Simulation summary

| compound | space group | case | functional | remark | result |
|---|---|---|---|---|---|
| CaAg5In | I-4m2 | - | DFT (LDA) | - | density of states within about 0.4 eV of the Fermi level 0.379 states/eV per atom |
| Ni2In3Bi | Fmm2 | - | hybrid DFT (HSE06) | - | density of states within about 0.4 eV of the Fermi level 0.370 states/eV per atom |
| Cr2GaC MAX phase | P63/mmc | - | DFT (LDA) | - | density of states within about 0.4 eV of the Fermi level 0.907 states/eV per atom |
| HfNiGe2 | P4/nmm | neutral Hf-on-Ni antisite, 32-atom cell | HISS | - | density of states within about 0.4 eV of the Fermi level 0.357 states/eV per atom |
| ordered Sn0.0625Ge0.6875Si0.25 | P1 | neutral V_Ge defect (site 4 of 11), 32-atom cell | hybrid DFT (HSE06) | - | density of states within about 0.4 eV of the Fermi level 0.114 states/eV per atom |
| Sc4Au3Sn | R-3m | Ge_Sn defect, 1 in 4 | DFT (LDA) | - | density of states within about 0.4 eV of the Fermi level 0.850 states/eV per atom |
| RuZnSn4 | I4/mcm | neutral Sn-on-Zn antisite, 24-atom cell | r2SCAN+SOC | - | density of states within about 0.4 eV of the Fermi level 0.375 states/eV per atom |
| Ru3CoRh2Al6 | Cmmm | - | AM05 | - | density of states within about 0.4 eV of the Fermi level 0.516 states/eV per atom; energy of mixing from RuCoAl2 and RuRhAl2 in the P4/mmm structure 7.373 meV/atom |
| KLiHgF6 | P312 | neutral K_i defect, 27-atom cell | DFT-PBEsol | doubtful: the average over energy may be far from the value at the Fermi level itself, and can even change the other way | density of states within about 0.4 eV of the Fermi level 0.581 states/eV per atom |
| Zr3In2Al | P4/mmm | Zn_Al defect, 1 in 4 | HSE03 | - | density of states within about 0.4 eV of the Fermi level 0.564 states/eV per atom |
| ordered Hf0.5Ti0.5VMo4 | Pmm2 | - | OFR2 | - | density of states within about 0.4 eV of the Fermi level 0.960 states/eV per atom |
| Y2Al3Si2 | C2/m | Zr substituting for Y, 1 in 8 | hybrid DFT (HSE06) | - | density of states within about 0.4 eV of the Fermi level 0.228 states/eV per atom |
| MnFe6Co7 | P2/m | Ag_Fe defect (site 1 of 3), 8.33% Ag | hybrid DFT (HSE06) | - | density of states within about 0.4 eV of the Fermi level 0.298 states/eV per atom; spin polarisation near the Fermi level -29.80 %; net spin moment of the cell 66.1 μB; largest spin moment on one atom 3.706 μB |
| NbPt6Ga | P4/mmm | - | DFT (LDA) | - | density of states within about 0.4 eV of the Fermi level 0.479 states/eV per atom |
| ordered In0.6Ga0.4Te | C2/m | - | hybrid DFT (HSE06) | - | density of states within about 0.4 eV of the Fermi level 0.368 states/eV per atom |
| Cu3Ni3Sb2 | Fmmm | - | SG4 | - | density of states within about 0.4 eV of the Fermi level 0.606 states/eV per atom |
| ordered Zr0.5Ti0.5PdSi2 | Pm | - | DFT (r2SCAN) | - | density of states within about 0.4 eV of the Fermi level 0.414 states/eV per atom |
| MgRh2Si | Cmcm | neutral Si vacancy, 24-atom cell | DFT (r2SCAN) | - | density of states within about 0.4 eV of the Fermi level 0.558 states/eV per atom |
| Cd6S5Se | Pmmm | neutral Cd_i defect, 24-atom cell | DFT-PBEsol | - | density of states within about 0.4 eV of the Fermi level 0.123 states/eV per atom |
| CrTi2Ge2 | P4/mbm | - | rev-vdW-DF2 | - | density of states within about 0.4 eV of the Fermi level 0.605 states/eV per atom |
| BaLa2Zn3 | P4/mmm | neutral Zn vacancy (14-fold site), 24-atom cell | DFT (r2SCAN) | - | density of states within about 0.4 eV of the Fermi level 0.934 states/eV per atom |
| MgHf12Al3 | P4/mmm | neutral V_Hf defect (site 2 of 5), 32-atom cell | DFT-PBEsol | - | density of states within about 0.4 eV of the Fermi level 0.789 states/eV per atom |
| Sc3NiC4 | Immm | W substituting for Sc (8-fold site), 1 in 12 | hybrid DFT (HSE06) | - | density of states within about 0.4 eV of the Fermi level 0.213 states/eV per atom |
| Ir5Co4 | I4/mmm | - | DFT-PBEsol | not the ground state | density of states within about 0.4 eV of the Fermi level 1.378 states/eV per atom; spin polarisation near the Fermi level -1.43 %; largest spin moment on one atom 1.345 μB |